DFT results

GGA-PBEsol run on GeHfO₈SiTi (#119), external pressure of 5 GPa finished: volume = 10.6 Å³ per atom
revPBE run on PSbSiZn (#25) (remark: doubtful: it includes the strain energy of another functional's geometry) finished: energy of formation = 0.03 eV per atom
r²SCAN run on Li₈O₆W (#148), biaxially strained by -3% in the (0001) plane (remark: doubtful) finished: density of states within about 0.4 eV of the Fermi level = 0.421 states/eV per atom
LDA run on Si₂Ta₂TiZr (#38), external pressure of 12 GPa finished: density of states within about 0.2 eV of the Fermi level = 0.826 states/eV per atom
HSE06@PBE run on rhombohedral MoS₂, external pressure of 2 GPa finished: theoretical smallest direct gap = 2.484 eV
r²SCAN run on Cd₂SSe (#115), biaxially strained by -3% in the (001) plane finished: energy relative to the unstrained cell = 7.389 meV/atom, mean in-plane stress, positive in tension = -1.479 GPa
HSE06 run on Hf₃O₈Si (#12) finished: theoretical band gap = 4.26 eV
GGA-PBEsol run on AlCoRh (#156) finished: lattice constant a = 2.691 Å, lattice constant c = 6.002 Å, density = 8.328 g/cm³, mean distance to the nearest neighbour = 2.498 Å